Tb2Au2In (space group P4/mbm), neutral In vacancy, In-rich by r2SCAN meta-GGA (remark: ends as Au on In's site beside a vacancy of Au) => formation energy 2.1 eV
Li₄Ta₃NbO₁₂ (lithium tantalum niobium oxide) (space group R3), neutral missing Nb atom, Nb-rich by r2SCAN meta-GGA => formation energy 14.6 eV
rock salt yttrium monoselenide (space group Fm3̄m), neutral missing Se atom, Se-rich by r2SCAN meta-GGA => formation energy 4.2 eV
Co₃Sn₂S₂ (cobalt tin sulfide) (space group R3̄m), neutral missing Co atom, Co-rich by r2SCAN meta-GGA => formation energy 0.7 eV